Calculated properties

Calculations on In2HfI6 [P2_1/c, monoclinic] with r²SCAN+rVV10 yield a reaction energy for loss of iodine as a solid of 1.09 eV per atom and a weight loss as iodine in the first decomposition step of 56.4 %.
Calculations on TlGeI3 [Pnma, orthorhombic] with r²SCAN+rVV10 yield a reaction energy for loss of iodine as a solid of 0.47 eV per atom and a weight loss as iodine in the first decomposition step of 28.9 %.
Calculations on Ba4SbI5 [Cmmm, orthorhombic] with r²SCAN+rVV10 (remark: the crystal is unstable) yield a reaction energy for loss of iodine as a solid of 2.33 eV per atom.